First-principles data

HSE06 gives Re on B's site in Al7BN8 (Cm) (an ordered alloy) a nearest-neighbor Re-N distance (charge state -2) of 2.21 Å and an off-center distance of the Re dopant, charge state -2 of 0.51 Å.